Simulation summary

Within HSEsol, C substituting for N (next to 3 Al) in Al3V3N8 [R3] (6.25% C) is found to have a total magnetization of the cell of 1 Bohr magnetons and a largest atomic spin magnetic moment of 0.271 Bohr magnetons.